Simulation summary

According to AM05, monoclinic Cd1 Ga1 In1 Se2 Te2 (C2) (ε_[001] = +1.2%, uniaxial) has a strain energy E_s of 0.333 meV per atom and a stress along the uniaxial loading direction (positive for tension) of 0.337 GPa.

At the DFT-PBEsol level, TeO3 (R-3c) (-1.2% biaxial strain in the (0001) plane) shows a strain energy E_s of 1.590 meV per atom and a ⟨σ_∥⟩ (tension positive) of -1.598 GPa.

At the r²SCAN+D3(BJ)-ATM+SOC level, orthorhombic Ir3 Li3 Si2 Sn1 Ti3 (Imm2) (ε_biax = +1.5% in the (100) plane) shows a strain energy E_s of 6.730 meV per atom and a ⟨σ_∥⟩ (tension positive) of 5.051 GPa.

At the DFT-PBEsol level, beta-NaFeO2-type MgSiN2 (ε_[100] = -1.2%, uniaxial) shows a strain energy E_s of 1.121 meV per atom and a stress along the uniaxial loading direction (positive for tension) of -2.786 GPa.